DFT results

compound & symmetry & system & functional & work function [eV] \\
\hline
BaGe₂ & P-3m1, No. 164 & (11-22) face & r2SCAN meta-GGA & 2.97 \\
Co₂Be & Pnma, No. 62 & (1 0 1) face & r2SCAN meta-GGA & 4.52 \\
Mn₅Co₂Al & P4/nmm, No. 129 & (1 1 4) face & r2SCAN meta-GGA & 4.41 \\
NbV₃Cr₄Al₄ & P-3m1, No. 164 & (01-14) face & DFT (PBEsol) & 4.62 \\
V₃O₇ & I4/mmm, No. 139 & (1 1 0) face & r2SCAN meta-GGA & 5.50 \\
NiPd₂Zn & Fm-3m, No. 225 & (1 1 0) face & r2SCAN meta-GGA & 4.53 \\
Zr₄PtSi₄ & P2₁/c, No. 14 & (1 1 -1) face & r2SCAN meta-GGA & 3.49 \\
Cr₃Mn₂ & I4/mmm, No. 139 & (1 1 8) face & r²SCAN+rVV10 & 3.86 \\